HSE run on tetragonal RaBe₂P₂ (I4/mmm) finished: calculated band gap = 0.98 eV
HSE run on ZnNiMnF6 (P-31c) finished: calculated band gap = 4.74 eV